DFT results

| Formula | Space group | Case | Theory | Remark | Result | measured |
|---|---|---|---|---|---|---|
| PaGe | Pnma | - | r²SCAN | - | volume per atom 22.9 A^3/atom | - |
| Al2MgGeN4 | I-42m | - | r²SCAN | - | density ρ 3.89 g/cm3; signed distance to the hull of all other phases (positive above) 38 meV/atom; cohesive energy (E_coh) 5.14 eV per atom | - |
| Pt4ThK | P6/mmm | - | r²SCAN | - | volume per atom 24.5 A^3/atom | - |
| Cd2Ti2N | P-3m1 | - | r²SCAN | - | shear modulus of elasticity 75 GPa; tensile modulus 186 GPa | - |
| OsSc2Ra | P4/nmm | - | r²SCAN | - | density ρ 5.97 g/cm3; cohesive energy (E_coh) 4.63 eV per atom; electronic density of states at the Fermi level N(EF) 0.511 per eV per atom | - |
| HfPtS4(0001) | P-3m1 | - | r2SCAN+rVV10 | - | E_surf 0.17 J/m^2 | - |
| Ga2IrLa6 | P-62m | - | GGA-PBEsol | - | magnetic moment per atom 0.00 Bohr magnetons per atom | - |
| Zn3NiMgLi(0001) | P3m1 | - | r²SCAN | on the Mg side of (0001), next to Mg and Ni | r2SCAN H2(g) dissociative chemisorption barrier 0.41 eV; adsorption energy ΔE_ads of H2 dissociated into neighboring fragments, calculated with r2SCAN -0.32 eV; ETS for H2 dissociation in r2SCAN 0.41 eV | - |
| OsSbSe | P2_1/c | - | r2SCAN+rVV10 | - | density ρ 10.70 g/cm3; signed distance to the hull of all other phases (positive above) 99 meV/atom; cohesive energy (E_coh) 4.85 eV per atom | density 10.89 g/cm³ (arsenopyrite type, 298 K, X-ray density) |
| Ir2AgSn | Fm-3m | - | r²SCAN | - | E_form 0.16 eV per atom | - |
| Al2Rb3Si2 | I4/mmm | - | r2SCAN+rVV10 | - | relative area of the most exposed facet family in the Wulff construction 57 %; Wulff shape elongation 1 | - |
| MoV2NiO9 | C2/m | - | r2SCAN+U+rVV10 | - | volume per atom 11.5 A^3/atom | - |
| InPd4Mn(211) | P2/m | - | RPBE | on (211), C next to Pd, O to In, Mn and Pd | DFT-RPBE energy of side-by-side CO2 dissociation products 0.10 eV | - |
| Pd2RuTi2(110) | I4/mmm | - | r²SCAN | - | E_vac − EF 4.40 eV | - |
| Al2Mg2LiPTe4 | C2 | - | r²SCAN | - | density ρ 3.71 g/cm3; signed distance to the hull of all other phases (positive above) 63 meV/atom; cohesive energy (E_coh) 3.32 eV per atom | - |
| Li5Mg2Cd2ZnTe5Br5 | Pmn21 | (100) surface | r²SCAN | - | E_surf 0.23 J/m^2 | - |